First-principles data

We ran r²SCAN+D3(BJ) on a sheet of CaPS3 [R-3] (4 layers) and found that its hole conductivity effective mass (directional harmonic mean) is 2.231 mₑ. When Cu9Al2In [Immm] is calculated with r²SCAN, the mean atomic volume is 12.7 Å³ per atom. When a MnNi3Ga2(10-10) slab [P-3m1, trigonal] (7.0 Å film) is calculated with PBEsol, the E_vac − EF is 4.76 eV. We ran r²SCAN+rVV10 on Sc-site Nb in Sc3Ir2CoSn3 [P-62m, hexagonal] (1 in 9) (remark: doubtful: it includes the strain energy of another functional's geometry) and found that its ΔE_sub is 1.28 eV. We ran LDA on In-site Ga in Ag2In2Se3Te [C2, monoclinic] (1 in 8) (remark: doubtful: it includes the strain energy of another functional's geometry) and found that its ΔE_sub is -0.06 eV. We ran HSEsol on Mg5AgZn2 [Fmmm] and found that its DOS near EF (about ±0.4 eV) is 0.275 states/eV per atom. When Sr2Ca6Si3Ge [Pm] is calculated with PBEsol, the mean atomic volume is 28.2 Å³ per atom. When a sheet of Ta2Te2Se [C2/m, monoclinic] (1 layer) is calculated with rVV10, the E_vac − EF is 4.87 eV. We ran r²SCAN on a ThPt2(001) slab [I4/mmm, tetragonal] (14.3 Å film) and found that its mean nearest-neighbor separation is 2.895 Å, its distance between the top and bottom atomic planes of the slab is 11.62 Å and its shortest interatomic contact is 2.854 Å. We ran LDA on CaPdCuGa2 [I-4m2, tetragonal] and found that its minimum optical phonon frequency ω_min at the Γ point (imaginary modes negative) is 70.43 cm^-1. We ran HSE06 on YbAu3 [Pmmn, orthorhombic] (remark: doubtful: it includes the strain energy of another functional's geometry) and found that its ΔHf is -0.51 eV atom⁻¹. When F-site O in fluorite CaF2 (3.12% O) is calculated with r²SCAN, the net spin magnetization integrated over the cell is 1 Bohr magnetons and the maximum local spin moment is 0.871 Bohr magnetons.